[RPBE] adsorbed Nb monomer at a type-B step (triangular microfacet) on Al(111) (remark: the same calculation in r2SCAN+rVV10 missed its lab check on barriers; a lower site may have been missed; the adatom is metastable, as it's lower once it enters or rearranges the surface; it may sink or react before it hops; the adatom is partly embedded, or the surface buckles under it): migration barrier along the step bottom, by hopping = 0.206 eV
[r²SCAN] PtSi (platinum silicide) [Pnma], cleavage fracture on (100) planes, MnP-type structure, axes b < a < c, cut between atomic planes 0.81 Å apart, with Si outermost on both sides (remark: in r2SCAN the structure is unstable, or nearly so, even before it's strained): energy per unit area to pull the two half-crystals rigidly apart by 1.05 Å = 2.285 J/m², energy per unit area to pull the two half-crystals rigidly apart by 1.4 Å = 2.835 J/m², energy per unit area to pull the two half-crystals rigidly apart by 1.9 Å = 3.240 J/m², energy per unit area to pull the two half-crystals rigidly apart by 2.6 Å = 3.484 J/m², energy per unit area to pull the two half-crystals rigidly apart by 3.6 Å = 3.581 J/m², decohesion energy for complete rigid separation = 3.623 J/m²
[optB88-vdW//rev-vdW-DF2] C2H2* → CHC* + H* on Co/Si-terminated CoSi2(110) (remark: not checked against measurements): reaction energy at infinite separation of the adsorbed species = 1.03 eV
[RPBE//rev-vdW-DF2] HCO adsorbate on the Rh(211) slab with a pre-existing adlayer of 1.7 Cp rings/nm², 1.78 nm² cell (remark: the same calculation in rev-vdW-DF2 missed its lab check on clean surfaces; the search may have missed a lower arrangement of the layer): ΔEf (vs. CH4(g), H2O(g), H2(g)) = 1.54 eV
[G0W0@ωB97X-D3(BJ)//ωB97X-D3(BJ)] gaseous MoCp(OMe), name: (cyclopentadienyl)(methoxo)molybdenum (remark: not checked against measurements): binding energy of occupied level 1, counted from the highest, with levels of like energy grouped = 5.9 eV, binding energy of occupied level 2, counted from the highest, with levels of like energy grouped = 6.7 eV, binding energy of occupied level 3, counted from the highest, with levels of like energy grouped = 6.8 eV, binding energy of occupied level 4, counted from the highest, with levels of like energy grouped = 7.1 eV, binding energy of occupied level 5, counted from the highest, with levels of like energy grouped = 9.3 eV, binding energy of occupied level 6, counted from the highest, with levels of like energy grouped = 10.8 eV
[r2SCAN+rVV10] phosphosilicate glass with one P to eight Si (modelled as Si32P4O74), reaction Si-O + H2S → Si-SH + H-O of one molecule with one Si-O bond, at one 1.63 Å bond picked for a low product, with the attacked Si bonded to 4 O, and the leaving O to 2 Si at an angle of 137° to the bond, at the transition state (remark: the glass is a bond-switching model): imaginary frequency (rest of the glass fixed) = 494 1/cm, Si–O distance for the scissile bond (attacked to departing atom) = 1.79 Å, Si···S separation of the attacked centre and the guest molecule's S = 2.38 Å, distance between the S of the molecule and the transferred H = 1.88 Å, distance between the leaving O and the transferred H = 1.13 Å
[optB86b-vdW on r2SCAN geometries] Ni2Si (dinickel silicide) [Pnma], Rh diffusion via vacancies, on Ni's site, paired with a vacancy of Ni, axes b < a < c, rich limits set by the pure elements or spontaneous vacancies, ignoring other compounds (remark: the same calculation in r2SCAN missed its lab check; diffusion in real samples may be far faster): activation energy of diffusion with equilibrium vacancies, Ni-rich = 2.26 eV, activation energy of diffusion with equilibrium vacancies, Si-rich = 1.46 eV
[harmonic transition-state theory on RPBE//rev-vdW-DF2] Al(CH3)2* + MoO2I2* → Al(CH3)2I* + MoO2I* on Mo(111) (remark: a bond is so stretched that an adsorbate may be little more than its pieces; the barrier may be far too high, as the path may not begin at the reactant's lowest pose; the path's real top is probably higher; only an estimate, as no saddle converged): lg(kf/s⁻¹) at 200 °C, site-normalised, unit coverages = -5.7, lg(kf/s⁻¹) at 300 °C, site-normalised, unit coverages = -2.6, lg(kf/s⁻¹) at 400 °C, site-normalised, unit coverages = -0.4
[LAK on r2SCAN geometries] amorphous In-Ga-Zn-O (In:Ga:Zn = 3:1:2), O atom (bonded to 1 In, 1 Ga and 2 Zn; 2.90 Å from the defect) at an O vacancy holding two H (charge 0; as two H on metals; the missing O was bonded to 1 In and 2 Zn; nearest metals Zn at 2.0 Å, In at 2.0 Å, Zn at 2.3 Å, In at 3.2 Å and Ga at 3.5 Å) (remark: such values missed their lab check; a learned potential made the glass; the sign means little, as η is near 1): C_Q(¹⁷O) = -1.74 MHz
[PBEsol ΔSCF on r2SCAN+rVV10 geometries] clean GaAs(110), C atom (bonded to 3 H and C; one of 2 alike) of intact adsorbed iPrOH, coverage 0.74 per nm² (remark: not checked against measurements): C 1s BE shift relative to C bonded to 3 H and C in isolated gas-phase IPA, 2-atom average = -0.50 eV
[r2SCAN+rVV10 with HSE06 band edges] ordered Mg0.5Zn0.5Se [P-4m2], Ca at the Zn position (CaZn), an ordered alloy: sole stable charge state = 0.00 e
[LAK ΔSCF on r2SCAN geometries] o-Hf0.5Zr0.5O2 layer with TiN(111) contacts on both sides and a surplus of 5.6 O atoms per nm², Ti atom (bonded to 3 N at 2.08 to 2.09 Å and 2 O at 2.17 to 2.28 Å; 3.3 Å from the defect's centre; in the electrode's outer plane that the polarization points towards) at H on O's site (1.9 Å into the orthorhombic Hf0.5Zr0.5O2 from the electrode's outer plane that the polarization points towards) in a stack (remark: atoms' shifts narrowly missed their lab check; one small model of the interface; the oxide has a head-to-head domain wall): Ti 2p3/2 BE (vs. EF, calibrated to one measured line) = 454.60 eV, Ti 2p XPS chemical shift from the mean line of the electrode interior in the defect-free stack = -0.42 eV